Zr2VSe3Te3 [No. 156] was studied in rVV10, where its average DOS within approximately ±0.2 eV of the Fermi level equals 0.459 states/eV per atom, its spin polarization around the Fermi energy equals 51.09 %, its isotropic shear modulus μ (Hill approximation) equals 18.16 GPa, its Young's modulus E in the Hill approximation equals 45.92 GPa, its second-order elastic constant C11 equals 75.67 GPa and its second-order elastic constant C12 equals 25.96 GPa.

A15 Nb3Ge (+3% uniaxial strain parallel to [001]) was studied in OFR2, where its average DOS within approximately ±0.2 eV of the Fermi level equals 1.147 states/eV per atom and its σ (uniaxial, tension positive) equals 5.359 GPa.

TaZnAg [P4/nmm] (on the lattice of TaAuAg) was studied in r²SCAN-L, where its average DOS within approximately ±0.2 eV of the Fermi level equals 0.609 states/eV per atom.

Within HSE06 hybrid DFT, CdHfZn4 [No. 191] is found to have an average DOS within approximately ±0.2 eV of the Fermi level of 0.251 states/eV per atom.